DFT results

strontium silver lead chloride Sr2AgPbCl8 (No. 2); r2SCAN+rVV10 shifted to the HSE06 gap; refractive index at 589 nm (at 46° from b): 1.84; refractive index at 589 nm (at 41° from c): 2.25; refractive index at 589 nm (at 44° from b): 2.47
Tl2Y2Te3S (P3m1); r2SCAN+rVV10 shifted to the HSE06 gap; refractive index at 589 nm (across c): 3.24; refractive index at 589 nm (along c): 3.37
cesium cerium scandium sulfide Cs3Ce2ScS6 (No. 12); r2SCAN+rVV10 shifted to the HSE06 gap; refractive index at 589 nm (perpendicular to the ab plane): 2.06; refractive index at 589 nm (along a): 2.14; refractive index at 589 nm (along b): 2.14
C13H10Br2N2O (No. 18); r2SCAN+rVV10 shifted to the HSE06 gap; refractive index at 589 nm (along a): 1.76; refractive index at 589 nm (along b): 2.07; refractive index at 589 nm (along c): 1.78
sodium lanthanum yttrium selenide Na3La2YSe6 (No. 12); r2SCAN+rVV10 shifted to the HSE06 gap; refractive index at 589 nm (at 36° from c): 2.41; refractive index at 589 nm (along b): 2.57; refractive index at 589 nm (at 48° from a): 2.58
Rb2Y2Te3Se (No. 156); r2SCAN shifted to the HSE06 gap with spin–orbit coupling; refractive index at 589 nm (across c): 2.78; refractive index at 589 nm (along c): 2.54
cesium molybdenum fluoride Cs3MoF8 (No. 121); r2SCAN+U shifted to the HSE06 gap; refractive index at 589 nm (across c): 1.62; refractive index at 589 nm (along c): 1.64
manganese zirconium tin oxide Mn2ZrSnO6 (No. 146); r2SCAN+U shifted to the HSE06 gap; refractive index at 589 nm (across c): 2.07; refractive index at 589 nm (along c): 2.03
sodium copper oxide Na2CuO2 (No. 71); r2SCAN shifted to the HSE06 gap; refractive index at 589 nm (along a): 2.49; refractive index at 589 nm (along b): 1.80; refractive index at 589 nm (along c): 1.99
XeF2 (I4/mmm); r2SCAN shifted to the HSE06 gap with spin–orbit coupling; refractive index at 589 nm (across c): 1.50; refractive index at 589 nm (along c): 2.15
Zn7O2(AsO6)(AsO4) (Imma); r2SCAN shifted to the HSE06 gap; refractive index at 589 nm (along a): 1.95; refractive index at 589 nm (along b): 1.96; refractive index at 589 nm (along c): 1.95
BaSeS2 (No. 15); r2SCAN+rVV10 shifted to the HSE06 gap; refractive index at 589 nm (at 35° from c): 2.28; refractive index at 589 nm (along b): 2.49; refractive index at 589 nm (at 45° from a): 2.98
Cu3TaTeSe3 (No. 160); r2SCAN shifted to the HSE06 gap; refractive index at 589 nm (across c): 2.96; refractive index at 589 nm (along c): 3.05
CaGa2O(BO3)2 (R32); r2SCAN shifted to the HSE06 gap; refractive index at 589 nm (across c): 1.60; refractive index at 589 nm (along c): 1.58
sodium gallium chromium oxide NaGaCr2O8 (No. 12); r2SCAN shifted to the HSE06 gap; refractive index at 589 nm (at 22° from a): 2.12; refractive index at 589 nm (along b): 2.17; refractive index at 589 nm (at 22° from c): 2.18
Mn2CrO4 (P-1); r2SCAN+U shifted to the HSE06 gap; refractive index at 589 nm (at 42° from a): 2.23; refractive index at 589 nm (at 43° from b): 2.27; refractive index at 589 nm (at 35° from c): 2.37